Calculated properties

Calculations on the C_N–Si_B complex in c-BN (charge +1, spin 1/2, about C3v symmetry, nucleus: N with 3 B at 1.57 Å and 1 Si at 1.69 Å, 2.81 Å from the atom with the most spin, mean of 3 alike) with r2SCAN on HSE06 geometries (remark: probably depends on the cell's size; in a test radical the isotropic part was over 25% off the all-electron value) yield an isotropic ¹⁴N hfcc of 1.70 MHz and a ¹⁴N dipolar HFCC A_dip (A∥ = A_iso + 2A_dip) of 1.46 MHz.
With r2SCAN, we obtain for an O atom (bonded to 3 Ga; 3.38 Å from the defect) at an O vacancy (charge +2; the missing O was bonded to 2 Ga and 1 Zn; nearest metals Zn at 2.1 Å, Ga at 2.4 Å, Ga at 2.6 Å, Ga at 2.9 Å and Ga at 3.2 Å) in amorphous Ga-Zn oxide (Ga:Zn = 5:1) (remark: such values missed their lab check; a learned potential made the glass) a ¹⁷O quadrupolar coupling constant C_Q of 5.16 MHz and a quadrupolar asymmetry parameter ηQ of 0.08.
With HSE06, we obtain for F on O's site next to Y on Zr's site in monoclinic ZrO2 in P21/c (charge -1, spin 1/2, on the O site with 3 Zr at a mean 2.09 Å, about C1 symmetry, nucleus: F with 2 Zr at 2.18 to 2.24 Å, 1 Y at 2.24 Å and 1 O at 2.51 Å, part of the defect, 2.18 Å from the atom with the most spin) (remark: in a test radical the isotropic part was over 25% off the all-electron value) a principal value of A(¹⁹F) with the smallest magnitude of 0.07 MHz, a middle-magnitude ¹⁹F HFC tensor principal component of -0.82 MHz, a largest-magnitude principal value of the ¹⁹F hyperfine tensor of 21.3 MHz and an AFC^core(¹⁹F) of -2.86 MHz.
Calculations on the reaction Rh(EtCp)(cod)* → Rh(EtCp)* + cod* on Rh(111) precovered with 7.6 O per nm² (1.57 nm² cell, cod: 1,5-cyclooctadiene) with harmonic transition-state theory on optB88-vdW//rev-vdW-DF2 (remark: the same calculation in rev-vdW-DF2 missed its lab check on clean surfaces' barriers; the layer has a lower arrangement that the search missed; the search may have missed a lower arrangement of the layer; the path may rise further; only an estimate, as no saddle converged; may be too fast, as any rise to the separated fragments isn't counted) yield a log10(reaction probability per collision from the gas) at 300 °C, site blocking by the layer ignored of -1.5.
Calculations on Si on Hf's site next to interstitial H in HfSiO4 in I41/amd (charge +2, spin 1/2, about C1 symmetry, nucleus: Si with 4 O at 1.58 to 1.67 Å, 1.67 Å from the atom with the most spin) with HSE06 (remark: the isotropic part lacks core polarization) yield an eigenvalue of A(²⁹Si) closest to zero of 25.6 MHz, a ²⁹Si hyperfine parameter A2 (principal values ordered by magnitude) of 27.3 MHz and a largest-magnitude principal value of the ²⁹Si hyperfine tensor of 28.4 MHz.
Calculations on a Co_Ga center in GaAl3P4 in P-43m (an ordered alloy, with the pure elements as reservoirs) with HSE06 (remark: a hybrid suits this metal reservoir poorly; not checked against measurements) yield a defect formation enthalpy with the Fermi energy at midgap of 0.84 eV, an energetically most favorable charge state, Fermi level halfway between VBM and CBM of -1 e, a formation energy at the VBM for charge state +1 of 1.62 eV, a formation energy at the VBM for charge state 0 of 1.67 eV and a formation energy at the VBM for charge state -1 of 1.99 eV.
With ωB97M-V//ωB97X-D3(BJ), we obtain for the gas-phase dissociative electron attachment e⁻ + BMe2Ph → BMe2 + Ph⁻ (remark: not checked against measurements) a 0 K thermochemical limit for the reaction of 3.92 eV.
With PBEsol on HSE06 geometries, we obtain for the Ge_Al–N_O complex in sapphire (Al2O3) (charge +1, spin 1/2, about C1 symmetry, nucleus: O with 3 Al at 1.89 to 2.01 Å and 1 Ge at 1.96 Å, 2.69 Å from the atom with the most spin) an isotropic part of the ¹⁷O hyperfine tensor of -1.18 MHz, an electron–nuclear dipolar coupling constant T for ¹⁷O (A∥ = A_iso + 2T) of -4.68 MHz, a ¹⁷O NQCC of 2.67 MHz and a net spin within the atom's Voronoi cell of 0.026 electrons.
Calculations on Ag on Ga's site in zinc-blende GaP in F-43m (net spin 1 μB at charge -1 and 0 μB at charge -2) with HISS (remark: such values missed their lab check) yield a structural relaxation energy of the q = -1 state from the atomic positions of the q = -2 state of 0.15 eV, an electron–phonon coupling strength (Huang–Rhys factor) in charge state -1, from the geometry of charge state -2 of 7.5, an effective phonon energy at charge -1, -1/-2 configuration coordinate of 18 meV, a structural relaxation energy of the q = -2 state from the atomic positions of the q = -1 state of 0.16 eV, an electron–phonon coupling strength (Huang–Rhys factor) in charge state -2, from the geometry of charge state -1 of 7.7 and an effective phonon energy at charge -2, -1/-2 configuration coordinate of 19 meV.
With HSE06 on r2SCAN geometries, we obtain for a Zn atom (bonded to 3 O and 1 H; to 4 O without the defect; 1.69 Å from the defect) at an O vacancy holding two H (charge 0; as two H on metals; the missing O was bonded to 1 Ga and 3 Zn; nearest metals Ga at 1.7 Å, Zn at 2.2 Å, Zn at 2.4 Å, Zn at 2.5 Å and Zn at 3.3 Å) in amorphous Ga-Zn mixed oxide with a molar Ga-to-Zn ratio of 1:2 (remark: such values missed their lab check; a learned potential made the glass; includes a lasting rearrangement of the glass) a ⁶⁷Zn quadrupole coupling C_Q (eQV_zz/h) of -20.0 MHz.
Calculations on a ferroelectric o-phase (Pca21) Hf0.5Zr0.5O2 (001) layer between two grounded W (110) contacts (8 cation planes thick, ordered alloy, bcc W strained to fit the film, abrupt single-domain model, polarization counted from cubic fluorite, with Ta in place of the metal of the electrode's first plane at its top interface, at the bottom electrode) with LDA on r2SCAN+rVV10 geometries (remark: the same calculation in r2SCAN+rVV10 missed its lab check; includes any change in the interface's bonding) yield a ΔΦB for electrons (P away from electrode − P toward electrode) of -0.48 eV.
With r2SCAN+rVV10, we obtain for the removal of one surface atom as H2O(g) on fluorinated MgO(111), with 13.1 bridging F per nm², after adsorbing 8.7 HF per nm² (0.92 nm² cell) (remark: not checked against measurements; a rebuilt layer, which a real surface needn't reach; an upper bound) a ΔE_removal at the most favorable site found, with any ligands drawn from the surface of 1.28 eV.
Calculations on the Sn_Si–Te_Si complex in Si-I (charge +1, spin 1/2, about C3v symmetry, nucleus: Si with 4 Si at 2.35 to 2.36 Å, 5.76 Å from the atom with the most spin, mean of 6 alike) with HSE06 (remark: probably depends on the cell's size; the isotropic part lacks core polarization) yield an isotropic hyperfine interaction with the ²⁹Si nucleus of -19.4 MHz and an anisotropic HF interaction constant b for ²⁹Si (defined by A∥ = a + 2b) of -0.35 MHz.
Calculations on the reaction Ir(PF3)* → Ir* + PF3* on Si-terminated IrSi(011) (axes b < a < c) precovered with 10.2 P per nm² (1.57 nm² cell) with harmonic transition-state theory on rev-vdW-DF2 (remark: this method missed its lab check on clean surfaces' barriers) yield a log10 of the forward rate constant in s⁻¹ at 200 °C of -3.4, a log10 of the forward rate constant in s⁻¹ at 300 °C of -0.4 and a log10 of the forward rate constant in s⁻¹ at 400 °C of 1.8.
With rev-vdW-DF2, we obtain for the band of the bend of OH bonded to Mo (mixed with the torsion of OH bonded to Mo; the lower in wavenumber of 2 such; one mode per cell) at the reacting site after the step O-MoCl3(OH)* + H2O → O-MoCl2(OH)2* + HCl (earlier: MoCl5 binds at O-H and loses Cl as HCl, then H2O replaces the grafted group's Cl with OH, releasing HCl) on SiO2(101) (α-cristobalite, 4.9 single silanols/nm²) (1.6 nm² cell) (remark: not checked against measurements; the product may have lower forms) an IR intensity per cell from the dynamic dipole normal to the surface of 0.1 km/mol.
With PBEsol on HSE06 geometries, we obtain for a Si_Y center in cubic Y2O3 (charge 0, spin 1/2, on the Y site with 6 O at a mean 2.28 Å, about C1 symmetry, nucleus: Y with 6 O at 2.22 to 2.75 Å, 3.9 Å from the atom with the most spin) (remark: hardly checked against measurements for such a metal; this charge is never the stable one; the orbital term is left out, and may be large; the isotropic part lacks core polarization) a ⁸⁹Y isotropic hyperfine coupling constant of -66.7 MHz and an anisotropic ⁸⁹Y hyperfine parameter b (A∥ = a + 2b) of -4.54 MHz.